Calculated properties

We ran r2SCAN meta-GGA on β-O7Si2Y2 (C2/m, No. 12) (+2% uniaxial strain parallel to [001]) and found that its average electron effective mass is 0.53 m_0.
When GeO6Te2 (P2_1/c, No. 14) (uniaxial [001] strain of +3%, laterally clamped) is calculated with DFT (PBEsol), the strain energy E_s is 1.929 meV atom⁻¹ and the σ (uniaxial, tension positive) is 1.765 GPa.